Computed values

| compound | space group | system | functional | remark | shortest He-Al interatomic distance [angstrom] | distance from He to the nearest ideal Al lattice site [angstrom] |
|---|---|---|---|---|---|---|
| IrAl | No. 221 | interstitial helium, most stable site, He next to 1 Al | DFT-r2SCAN | the real crystal is probably full of vacancies, unlike this ideal one | 1.47 | 0.92 |